Simulation summary

- PtSTe/GeSe van der Waals heterostructure: r²SCAN+rVV10 with HSE06 band edges (remark: this method failed a lab check: barrier for holes) VBO (GeSe − PtSTe) 0.0208 eV
- monoclinic MoTe$_2$(001) on a cubic GaSb(110) substrate: r²SCAN+rVV10 shortest interfacial contact distance 3.69 Å, interface dipole barrier 0.139 eV
- Bi/AlSb(110) interface: r²SCAN with HSE06 band edges (remark: this method failed a lab check: a barrier's change between two contacts on one III–V crystal; this method failed a lab check: a barrier's change between two nitrides or other such compounds on Si or Ge) electron barrier height 1.04 eV, hole barrier height 0.535 eV
- triclinic HfZrO$_4$(001) [baddeleyite (001)] covered by trigonal Sb$_2$Te(0001): r²SCAN+rVV10 with HSE06 band edges (remark: this method failed a lab check: a barrier's change between two metals on one substrate) electron barrier height 1.78 eV, hole barrier height 3.59 eV
- cubic SrMg(111) on a hexagonal AlTi$_4$N$_3$(0001) substrate: r²SCAN+rVV10 interfacial work of separation 2.45 J/m^2, shortest interfacial contact distance 2.91 Å, contact potential difference (CPD) -1.90 eV
- trigonal BaMg$_2$Sb$_2$(0001) on a cubic BaSnO$_3$(110) substrate, coincidence cell 2: r²SCAN+rVV10 interfacial work of separation 1.16 J/m^2, shortest interfacial contact distance 1.92 Å, interface dipole barrier -0.495 eV
- In0.3125Al0.1875Ga0.5As/In0.5Al0.5As0.5625P0.4375 on InP(001): HSE06 with spin–orbit coupling CBO (In$_{0.5}$Al$_{0.5}$As$_{0.5625}$P$_{0.4375}$ − In$_{0.3125}$Al$_{0.1875}$Ga$_{0.5}$As) 0.426 eV, VBO (In$_{0.3125}$Al$_{0.1875}$Ga$_{0.5}$As − In$_{0.5}$Al$_{0.5}$As$_{0.5625}$P$_{0.4375}$) 0.334 eV, calculated band gap of In$_{0.3125}$Al$_{0.1875}$Ga$_{0.5}$As 0.961 eV, calculated band gap of In$_{0.5}$Al$_{0.5}$As$_{0.5625}$P$_{0.4375}$ 1.72 eV
- hexagonal Ti$_2$AlN(0001) on a tetragonal AgLaOS(001) substrate: r²SCAN+rVV10 shortest interfacial contact distance 2.37 Å, interface dipole barrier 0.0770 eV
- cubic ZnGa$_2$O$_4$(111) on a hexagonal K$_3$Bi(0001) substrate: r²SCAN+rVV10 interfacial work of separation 1.71 J/m^2, shortest interfacial contact distance 2.46 Å, interface dipole barrier 0.985 eV
- tetragonal MoSi$_2$(110) on a hexagonal WSe$_2$(0001) substrate: r²SCAN+rVV10 shortest interfacial contact distance 2.85 Å, interface dipole barrier 0.0437 eV
- monoclinic HfZrO$_4$(10$\bar{2}$) [ferroelectric hafnia (210)] on an orthorhombic BiNbO$_4$(010) substrate: r²SCAN+rVV10 interfacial work of separation 1.37 J/m^2, shortest interfacial contact distance 2.05 Å, interface dipole barrier 1.23 eV
- AlOF [Pnma]: DFT (r2SCAN) incompressibility 104 GPa
- Fm-3m LiI(111) on F-43m InP(111)A, fit 4: r²SCAN+rVV10 with HSE06 band edges VBO (LiI − InP) -0.872 eV, CBO (LiI − InP) 2.71 eV
- GaGeTe/phosphorene van der Waals heterostructure: r²SCAN+rVV10 interface binding energy 16.0 meV Å⁻², interlayer distance d 3.66 Å, interfacial dipole step ΔV -0.147 eV
- trigonal Ta$_2$C(0001) on a rhombohedral B$_6$P(01$\bar{1}$2) substrate: r²SCAN+rVV10 shortest interfacial contact distance 2.34 Å, interface dipole barrier 0.558 eV
- Nb$_2$AlC MAX phase [P6$_3$/mmc]: r²SCAN+rVV10 adhesion energy per unit area on Zn(0001) calculated with r2SCAN+rVV10 3.55 J/m^2